Calculated properties

[r2SCAN ΔSCF on HSE06 geometries] Si4O5N2 on Si(001), Si atom (bonded to 4 Si at 2.32 to 2.38 Å; 2.2 Å into the Si from the interface) in a stack (remark: atoms' shifts narrowly missed their lab check; one small model of the interface; the frozen core made Si's shifts 12% too large in test molecules): ΔE_B(Si 2p) referenced to the average line position inside the silicon = -0.02 eV
[r2SCAN + Boltzmann transport with a constant mean free path] Zr2Ga in I4/mcm, no. 140, crystal structure from r2SCAN (remark: not checked against measurements): [ρ(B) − ρ(0)]/ρ(0) (orbital, B ⊥ J, mean of three axes, Bλ = 100 T nm) = 3.2 %, [ρ(B) − ρ(0)]/ρ(0) (orbital, B ⊥ J, mean of three axes, Bλ = 1000 T nm) = 59 %, longitudinal orbital MR ratio [ρ(B) − ρ(0)]/ρ(0) at Bℓ = 100 T nm, three-axis mean = 1.5 %, longitudinal orbital MR ratio [ρ(B) − ρ(0)]/ρ(0) at Bℓ = 1000 T nm, three-axis mean = 23 %
[optB88-vdW//rev-vdW-DF2] H2O adsorbed on Mo(111) (remark: the same calculation in rev-vdW-DF2 missed its lab check): adsorption energy (negative values indicate binding) = -0.77 eV
[r2SCAN with HSE06 band edges] 3C-gallium(III) phosphide, substitutional H impurity at the P site, optimal growth conditions for doping, H at -0.71 eV and P at -1.05 eV on a chemical-potential scale where the pure elements are 0 (remark: not checked against measurements): defect formation energy at the valence band maximum (q = +2) = 1.64 eV, defect formation energy at the valence band maximum (q = +1) = 2.46 eV, defect formation energy at the valence band maximum (q = 0) = 3.12 eV, defect formation energy at the valence band maximum (q = -1) = 4.63 eV, defect formation energy at the valence band maximum (q = -2) = 6.36 eV, defect formation enthalpy with the Fermi energy at midgap = 3.12 eV